DFT results

When Ba4YCo3O12 [C2/m] is calculated with DFT (r2SCAN), the volume per atom is 13 Å³ per atom.
We ran r2SCAN with HSE06 band edges on interstitial H in wurtzite GaN [P63mc] and found that its (+/-) defect level above the top of the valence band is 2.68 eV and its (+/-) defect level below the bottom of the conduction band is 0.52 eV.
We ran DD-RSH-CAM on V$_\text{Se}$ in BaYAgSe$_3$ [Cmcm] (site 8f at 0 0.36 0.05) (remark: further charges may be stable) and found that its (2+/+) defect level above the top of the valence band is 1.11 eV, its (2+/+) defect level below the bottom of the conduction band is 1.27 eV, its (+/0) defect level above the top of the valence band is 1.50 eV and its (+/0) defect level below the bottom of the conduction band is 0.89 eV.
When the Co$_3$Ga (1 0 0) surface [Fm-3m] (top layer 2 Co, then CoGa and, on the other side, top layer CoGa, then 2 Co) is calculated with DFT (r2SCAN), the surface energy averaged over both terminations is 2.33 J/m2 and the half the trace of the mean surface stress tensor (tensile positive) is 1.8 N/m.